Simulation summary

| formula | case | functional | remark | zero-point energy correction to the co-adsorption energy of the reactant pair before reaction [eV] |
|---|---|---|---|---|
| β-Si₃N₄(0001) with a NH₂ coverage of 6.0 nm⁻² and a NH coverage of 6.0 nm⁻² | etch step (*N)2(*NH)SiF + HF(g) + HF(g) → (*N)2SiF2···*NH2 + HF(g) (HF adding across the Si-N back bond (to *NH), with a second HF as the proton's relay), 1.50 nm² surface cell | r2SCAN+rVV10 | a proton is already shared or passed in the adsorbed state | 0.17 |